First-principles data

We ran DFT-HSE06 on orthorhombic Mg2 Se2 Si1 Te2 (space group Fmm2, orthorhombic) (remark: doubtful: it includes the strain energy of another functional's geometry) and found that its E_mix (ref. Mg₂SiSe₄ and Mg₂SiTe₄, both I4̄2m) is 8.860 meV per atom.